DFT results

Compound, Case, Theory, Remark, Lower principal in-plane strain from the bulk's lattice (positive if tensile) [%], Higher principal in-plane strain from the bulk's lattice (positive if tensile) [%], Energy gained by relaxing the in-plane lattice [meV per cation]
a free-standing (100) film of 6 cation layers cut from polar orthorhombic (Pca21) ZrO2, "polar axis c, in-plane lattice relaxed, with areas as cut, bare", r²SCAN+rVV10, "not checked against measurements; the film left that phase as it relaxed, and what it became depends on the search", -5.77, 7.14, 107.5